[CCSD(T)//PBE0-D3(BJ)] the gas-phase reaction Si(NCO)4 + NH3 → Si(NCO)3(NH2) + HNCO (remark: not checked against measurements): reaction enthalpy at 298 K = 24.1 kJ/mol
[CCSD(T)//ωB97X-D3(BJ)] addition MoO2I2(g) + HCHO(g) → Mo(HCOO)(OH)I2(g) (remark: not checked against measurements): reaction enthalpy at 298 K = -13.9 kJ/mol
[ωB97M-V//ωB97X-D3(BJ)] the gas-phase abstraction Al(CH3CH(CH3)O)(CH3)2 + OH → Al(CH3CH(CH2)O)(CH3)2 + H2O: reaction enthalpy at 298 K = -60.9 kJ/mol, Gibbs energy of reaction at 100 °C and 1 bar = -63.1 kJ/mol, Gibbs energy of reaction at 200 °C and 1 bar = -64.0 kJ/mol, Gibbs energy of reaction at 300 °C and 1 bar = -65.1 kJ/mol, Gibbs energy of reaction at 400 °C and 1 bar = -66.3 kJ/mol
[PW6B95-D3(BJ)//ωB97X-D3(BJ)] gas-phase ligand-exchange reaction AlF3 + AlH(CH3)2 → AlHF2 + Al(CH3)2F (remark: not checked against measurements): reaction enthalpy at 298 K = -32.8 kJ/mol
[ωB97M-V//ωB97X-D3(BJ)] gas-phase conversion of SnCl2 to Sn(SiH3)Cl via silylation by SiH4 with release of HCl (remark: not checked against measurements): reaction enthalpy at 298 K = 135.1 kJ/mol, Gibbs energy of reaction at 100 °C and 1 bar = 129.6 kJ/mol, Gibbs energy of reaction at 200 °C and 1 bar = 128.1 kJ/mol, Gibbs energy of reaction at 300 °C and 1 bar = 126.5 kJ/mol, Gibbs energy of reaction at 400 °C and 1 bar = 124.9 kJ/mol
[ωB97M-V//ωB97X-D3(BJ)] the gas-phase silylation ZnCl2 + Si2H6 → Zn(SiH3)Cl + SiH3Cl (remark: not checked against measurements): reaction enthalpy at 298 K = -8.9 kJ/mol, Gibbs energy of reaction at 100 °C and 1 bar = -13.3 kJ/mol, Gibbs energy of reaction at 200 °C and 1 bar = -14.2 kJ/mol, Gibbs energy of reaction at 300 °C and 1 bar = -15.0 kJ/mol, Gibbs energy of reaction at 400 °C and 1 bar = -15.6 kJ/mol
[ωB97M-V//PBE0-D3(BJ)] the gas-phase reaction NbH(NMe2)4 → Nb(NMe2)3 + HNMe2 (remark: not checked against measurements): reaction enthalpy at 298 K = 162.0 kJ/mol, Gibbs energy of reaction at 298 K and 1 bar = 104 kJ/mol, Gibbs energy of reaction at 500 K and 1 bar = 64 kJ/mol, Gibbs energy of reaction at 700 K and 1 bar = 26 kJ/mol
[ωB97M-V//PBE0-D3(BJ)] gas-phase reaction SiMe3(NEt2) + NH3 → SiMe2(NH2)(NEt2) + CH4: reaction enthalpy at 298 K = -65.8 kJ/mol, Gibbs energy of reaction at 298 K and 1 bar = -63 kJ/mol, Gibbs energy of reaction at 500 K and 1 bar = -61 kJ/mol, Gibbs energy of reaction at 700 K and 1 bar = -59 kJ/mol
[CCSD(T)//PBE0-D3(BJ)] gas-phase reaction MoCl4(NCMe)2 + NH3 → MoCl3(NH2)(NCMe)2 + HCl, NCMe: acetonitrile (remark: not checked against measurements): reaction enthalpy at 298 K = 26.7 kJ/mol
[CCSD(T)//ωB97X-D3(BJ)] SiCl4 + SiCl2 → Si2Cl6 (insertion, gas phase): reaction enthalpy at 298 K = -140.4 kJ/mol
[ωB97M-V//ωB97X-D3(BJ)] gas-phase ligand exchange WH2Cp2 + SiH2Cl2 → WHCp2Cl + SiH3Cl (remark: not checked against measurements): reaction enthalpy at 298 K = 28.5 kJ/mol, Gibbs energy of reaction at 100 °C and 1 bar = 29.6 kJ/mol, Gibbs energy of reaction at 200 °C and 1 bar = 30.1 kJ/mol, Gibbs energy of reaction at 300 °C and 1 bar = 30.5 kJ/mol, Gibbs energy of reaction at 400 °C and 1 bar = 31.1 kJ/mol
[optB88-vdW//PBE0-D3(BJ)] gas-phase reaction AlH2(EtCp) → AlH + cyclo[C(CH2CH3)CHCH2CHCH] (remark: the same calculation in ωB97M-V missed its lab check): reaction enthalpy at 298 K = 188.9 kJ/mol
[ωB97M-V//PBE0-D3(BJ)] gas-phase reaction ZnH(iBu) → Zn + isobutane (remark: not checked against measurements): reaction enthalpy at 298 K = -41.3 kJ/mol, Gibbs energy of reaction at 298 K and 1 bar = -72 kJ/mol, Gibbs energy of reaction at 500 K and 1 bar = -93 kJ/mol, Gibbs energy of reaction at 700 K and 1 bar = -114 kJ/mol
[ωB97M(2)//PBE0-D3(BJ)] gas-phase reaction SeH(NEtMe) → SeH2 + MeN=CHMe (remark: not checked against measurements): reaction enthalpy at 298 K = 4.7 kJ/mol
[PBE0-D3(BJ)] gas-phase reaction Hf(OiPr)4 + NH3 → Hf(NH2)(OiPr)3 + iPrOH (remark: not checked against measurements): reaction enthalpy at 298 K = 72.7 kJ/mol, reaction entropy at 298 K and 1 bar = 32 J/(mol K)
[ωB97M-V//ωB97X-D3(BJ)] gas-phase ligand-exchange reaction Si(OCH3)4 + BH3 → SiH(OCH3)3 + BH2OCH3 (remark: not checked against measurements): reaction enthalpy at 298 K = -32.9 kJ/mol, Gibbs energy of reaction at 100 °C and 1 bar = -46.1 kJ/mol, Gibbs energy of reaction at 200 °C and 1 bar = -49.9 kJ/mol, Gibbs energy of reaction at 300 °C and 1 bar = -53.7 kJ/mol, Gibbs energy of reaction at 400 °C and 1 bar = -57.6 kJ/mol
[r2SCAN-D4//ωB97X-D3(BJ)] gas-phase reaction Ru(C2H5)Cp(CO)2 + Si(O)(OSiH3)3 → Ru(CH3CH)Cp(CO)2 + Si(OH)(OSiH3)3, second reactant: a molecular model of a non-bridging oxygen, which is an Si-O radical; surface modeled: silica (remark: not checked against measurements): reaction enthalpy at 298 K = -108.3 kJ/mol
[r2SCAN-D4//ωB97X-D3(BJ)] gas-phase conversion of GaF3 to Ga(SiH3)F2 via silylation by Si2H6 with release of SiH3F (remark: not checked against measurements): reaction enthalpy at 298 K = -92.7 kJ/mol
[ωB97M(2)//PBE0-D3(BJ)] the gas-phase reaction ZnH(iPr) → Zn + C3H8 (remark: not checked against measurements): reaction enthalpy at 298 K = -52.4 kJ/mol
[ωB97M(2)//PBE0-D3(BJ)] gas-phase reaction Al(dmap)Cl2 → AlCl2 + dmap, dmap: 1-dimethylamino-2-propoxide (remark: not checked against measurements): reaction enthalpy at 298 K = 607.6 kJ/mol
[optB88-vdW//PBE0-D3(BJ)] gas-phase reaction SiH3OH → SiH2O + H2 (remark: not checked against measurements): reaction enthalpy at 298 K = 157.8 kJ/mol
[PBE0-D3(BJ)//ωB97X-D3(BJ)] gas-phase conversion of RhCl(PF3)2 to Rh(SiH3)(PF3)2 via silylation by SiH4 with release of HCl (remark: not checked against measurements): reaction enthalpy at 298 K = 35.0 kJ/mol
[PBE0-D3(BJ)//ωB97X-D3(BJ)] gas-phase ligand-exchange reaction SiF4 + BH3 → SiHF3 + BH2F (remark: not checked against measurements): reaction enthalpy at 298 K = -10.6 kJ/mol
[PBE0-D3(BJ)] gas-phase reaction Si5H12 + H2O → Si(SiH3)3(OH) + SiH4 (remark: not checked against measurements): reaction enthalpy at 298 K = -28.6 kJ/mol, reaction entropy at 298 K and 1 bar = 10 J/(mol K)
[CCSD(T)//PBE0-D3(BJ)] gas-phase reaction cyclo[C(CH2CH3)CH2CH2CH2CH2CH] → cyclo[C(CHCH2)CH2CH2CH2CH2CH] + H2 (remark: not checked against measurements): reaction enthalpy at 298 K = 111.1 kJ/mol
[ωB97M-V//ωB97X-D3(BJ)] gas-phase ligand-exchange reaction In(CH3)3 + Al(CH3)2Cl → In(CH3)2Cl + Al(CH3)3 (remark: not checked against measurements): reaction enthalpy at 298 K = 11.0 kJ/mol, Gibbs energy of reaction at 100 °C and 1 bar = 15.6 kJ/mol, Gibbs energy of reaction at 200 °C and 1 bar = 16.9 kJ/mol, Gibbs energy of reaction at 300 °C and 1 bar = 18.1 kJ/mol, Gibbs energy of reaction at 400 °C and 1 bar = 19.4 kJ/mol
[ωB97M-V//ωB97X-D3(BJ) (ωB97X-V for some structures)] gas-phase oxidative addition Ru(PhEt) + SiH2Cl2 → Ru(SiH2Cl)(PhEt)Cl, PhEt: ethylbenzene (remark: this method missed its lab check on transition metals' reaction enthalpies): reaction enthalpy at 298 K = -203.3 kJ/mol, Gibbs energy of reaction at 100 °C and 1 bar = -131.0 kJ/mol, Gibbs energy of reaction at 200 °C and 1 bar = -111.1 kJ/mol, Gibbs energy of reaction at 300 °C and 1 bar = -91.4 kJ/mol, Gibbs energy of reaction at 400 °C and 1 bar = -71.8 kJ/mol
[ωB97M(2)//PBE0-D3(BJ)] gas-phase reaction IrI3 → IrI2 + I (remark: not checked against measurements; a ground state's spin is unsure; spin-orbit coupling is treated only roughly): reaction enthalpy at 298 K = 178.1 kJ/mol
[r2SCAN+rVV10//PBE0-D3(BJ)] gas-phase reaction AlH2Cl → AlCl + H2 (remark: not checked against measurements): reaction enthalpy at 298 K = 81.1 kJ/mol
[PBE0-D3(BJ)] gas-phase reaction SeH(NEtMe) → Se + HNEtMe (remark: not checked against measurements): reaction enthalpy at 298 K = 130.3 kJ/mol, reaction entropy at 298 K and 1 bar = 131 J/(mol K)
[PBE0-D3(BJ)] gas-phase reaction La(OtBu)3 → La(OH)(OtBu)2 + Me2C=CH2 (remark: not checked against measurements): reaction enthalpy at 298 K = 74.8 kJ/mol, reaction entropy at 298 K and 1 bar = 198 J/(mol K)
[optB88-vdW//PBE0-D3(BJ)] gas-phase reaction Si(CH3)3(OC(CH3)(CHC(CH3)(O))) → Hacac + Si(CH2)(CH3)2, Hacac: acetylacetone (enol) (remark: not checked against measurements): reaction enthalpy at 298 K = 251.9 kJ/mol